Simulation summary

crystal  symmetry  system  theory  result
FeRhMnAl  I4mm  random solid solution  r²SCAN  mixing energy 45.0 meV atom⁻¹; mixing enthalpy interaction parameter 0.360 eV per shared site; net spin moment ms 0.00 μB/atom; mass density 7.56 g/cc; deviation from Vegard's law, (V − V_Vegard)/V_Vegard -0.6 %
intermetallic LaNiCuAl  R3m  (10-11)-oriented surface, outermost layer Al, subsurface Ni and, on the other side, outermost layer Cu, subsurface La  r²SCAN  mean surface energy γ 1.44 J m⁻²; mean tensile surface stress averaged over in-plane directions 1.4 N/m
YPt2B2C  I4/mmm  (001)-oriented surface, outermost layer half a plane of Pt, subsurface B  r²SCAN  surface energy σ 1.67 J m⁻²
YZnGe (yttrium zinc germanide)  P63/mmc  neutral Y vacancy, Wyck. 2b, frac. coords. 0 0 0.25, Y-rich environment  r²SCAN  formation energy before relaxation 3.89 eV